First-principles data

HISS gives a defect pair of the oxygen vacancy and a lithium dopant on a zinc site (VO–LiZn) in monoclinic InGaZnO4 (P2/m) (cation-ordered structure, O site coordinated by 3 In + 1 Zn (mean distance 2.12 Å), total magnetic moment 1 μB for q = 0 and 0 μB for q = -1) (remark: one charge is never the lowest (negative U); such barriers missed their lab check, and real ones can be far lower) a classical electron trapping barrier from configuration-coordinate potential energy curves, defect charge 0 before capture of 0.06 eV, a Marcus barrier for conduction-band electron capture by the 0 charge state of 0.07 eV, a classical thermal barrier for hole capture from the 1D configuration-coordinate model, starting charge state -1 of 1.42 eV and a Marcus barrier height for hole trapping at the defect with charge -1 of 1.49 eV.

transition-state theory on optB88-vdW//r2SCAN+rVV10 gives the reaction C3H9Si* + H2O → C3H10OSi + H* at a full inhibitor layer of (dimethylamino)trimethylsilane (bound by SiMe3(NMe2) + H* → SiC3H9* + C2H7N; 2.8 per nm²) on amorphous SiO2 with 4.1 OH per nm² (1.45 nm² cell, gas at 10 Pa) (remark: r2SCAN+rVV10 missed its lab check on layers' densities and losses; one patch of a glass that a learned potential made; the loss may only thin the layer; the slab has a lower form) a log10 of net reaction events per site per second at 150 °C, disregarding competing reactions of -13.4, a log10 of net reaction events per site per second at 250 °C, disregarding competing reactions of -10.7, a log10 of net reaction events per site per second at 350 °C, disregarding competing reactions of -8.9 and a log10 of net reaction events per site per second at 450 °C, disregarding competing reactions of -7.6.

RPBE//rev-vdW-DF2 gives the reaction POF3* → PF3* + O* on Ir(111) precovered with 2.9 PF3 per nm² (1.03 nm² cell) (remark: the reactant is unbound in this method, so this means little) a forward activation barrier from the adsorbed reactant of 0.03 eV.

PBEsol ΔSCF on r2SCAN+rVV10 geometries gives a surface Hf atom (bonded to 7 O, and to O of the adsorbate; 3.7 Å below the adsorbate-free surface's top heavy atom) beside reacted HCOOH (split into CHO2 (on Hf) and H (on O)) on a-HfO2 functionalized with OH at 6.7 groups/nm² (surface coverage 0.84 nm⁻²) (remark: its lab check passed, but had no case like this; one small patch, and a learned potential made the glass; its calibration, in a metal, may not carry over; other products may be lower; less sure for a transition metal in a compound) a Hf 4f7/2 binding energy (referenced to the vacuum level of the adsorbate-free surface, calibrated to one measured line) of 20.58 eV.

transition-state theory on HSE06-D3(BJ)//r2SCAN+rVV10 gives the reaction O-H* + Ru(tmm)(CO)3 → O-Ru(CO)3(tmm·H)* (Ru(tmm)(CO)3 = tricarbonyl(trimethylenemethane)ruthenium) at a full inhibitor layer of (dimethylamino)trimethylsilane (bound by SiMe3(NMe2) + H* → SiC3H9* + C2H7N; 2.0 per nm²), less one molecule per cell, on β-Si3N4(0001) with surface group densities of 6.0 nm⁻² (OH) and 6.0 nm⁻² (NH) (in-plane cell area 1.50 nm², pressure of the gas 10 Pa) (remark: not checked against measurements; the product can fall back, so it assumes a further step that takes 1 s; the slab has a lower form; with estimated vibrations) a log10 of net reaction events per site per second at 150 °C, disregarding competing reactions of -9.9, a log10 of net reaction events per site per second at 250 °C, disregarding competing reactions of -9.8 and a log10 of net reaction events per site per second at 350 °C, disregarding competing reactions of -10.5.

PBEsol predicts that hexagonal Ru (P63/mmc) (under hydrostatic tension) (remark: not checked against measurements; in r2SCAN an instability sets in before the peak) has an ideal strength under isotropic triaxial tension (first maximum of the Cauchy stress) of 50.9 GPa and a mean linear engineering strain corresponding to the ideal strength of 14 %.

r2SCAN+rVV10 gives the band of the O-H stretch of OH bonded to three Zn (one mode per cell) at the reacting site after the step O-H* + SiMe3(NMe2) → O-SiMe3* + HNMe2 on hydroxylated (0001) surface of wurtzite ZnO with 5.6 bridging OH groups per nm² (A_cell = 1.1 nm²) (remark: such values missed their lab check in r2SCAN+rVV10; the slab has an unscreened polarization field; the product may have lower forms) a band position (harmonic approximation) of 3808 1/cm, a band position with Morse anharmonic correction of 3619 1/cm and a vibrational wavenumber in the harmonic approximation with hydrogen exchanged for deuterium of 2773 1/cm.

optB88-vdW//rev-vdW-DF2 predicts that the CHCHCHCH(C)O + O → CHCCHCH(C)O + OH reaction with all species adsorbed on Mo(111) (remark: not checked against measurements) has a reaction energy relative to isolated adsorbed species, without coadsorbate interactions of 0.70 eV.

transition-state theory on r2SCAN+rVV10 gives the reaction HfCp2Cl2 → Hf(C5H5)2Cl* + Cl* (HfCp2Cl2 = dichlorobis(cyclopentadienyl)hafnium) on native oxide of molybdenum, modeled as amorphous MoO3 with 4.1 OH per nm² (in-plane cell area 1.46 nm², pressure of the gas 10 Pa) (remark: this method missed its lab check on sticking probabilities; a higher saddle may lie on the way; no saddle was found; one patch of a glass that a learned potential made; the product can fall back, so it assumes a further step that takes 1 s; with estimated vibrations) a log10 of net reaction events per site per second at 150 °C, disregarding competing reactions of -0.2, a log10 of net reaction events per site per second at 250 °C, disregarding competing reactions of -3.0, a log10 of net reaction events per site per second at 350 °C, disregarding competing reactions of -4.8 and a log10 of net reaction events per site per second at 450 °C, disregarding competing reactions of -6.2.

PBEsol on HSE06 geometries gives the nitrogen interstitial (N_i) in beta-SiC (3C polytype, charge +2, spin 1/2, about C2v symmetry, nucleus: Si with 3 C at 1.83 to 1.86 Å and 1 N at 1.85 Å, 1.85 Å from the atom with the most spin, mean of 2 alike) (remark: the isotropic part lacks core polarization) an isotropic ²⁹Si hyperfine parameter A_iso of 5.65 MHz and a ²⁹Si anisotropic hyperfine parameter b (with A∥ = a + 2b) of -0.39 MHz.

ωB97M-V//r2SCAN+rVV10 gives adsorbed H2O2 on Si(111):CH3 with every surface Si site bearing one CH3 (molecular adsorption, coverage 0.87 nm⁻²) (remark: not checked against measurements; at best metastable, as a reacted form is lower in r2SCAN+rVV10) an adsorbate binding energy E_b (more negative = stronger binding) of -0.19 eV.